DFT results

r2SCAN+rVV10 predicts that C19H15ClN4O (space group Cc) has an electron band mass of 5.60 mₑ.

r2SCAN+U+rVV10 gives Tl3WI2Br6 (space group P-1) an electron band mass of 1.20 mₑ.

r2SCAN+rVV10 predicts that KCaP (space group P4/nmm) has an electron band mass of 0.34 mₑ.

r2SCAN+rVV10 predicts that Cs2ZnPo2 (space group Ibam) has an electron band mass of 0.20 mₑ.

r2SCAN meta-GGA predicts that NdMoO4Br (space group P-1) has an electron band mass of 1.40 mₑ.

r2SCAN meta-GGA gives CaCuN (space group C2/c) an electron band mass of 0.35 mₑ.

r2SCAN meta-GGA gives NaLi2USe4 (space group I4/mmm) an electron band mass of 3.80 mₑ.

r2SCAN+U predicts that Fr3WF8 (space group I-42m) has an electron band mass of 3.40 mₑ.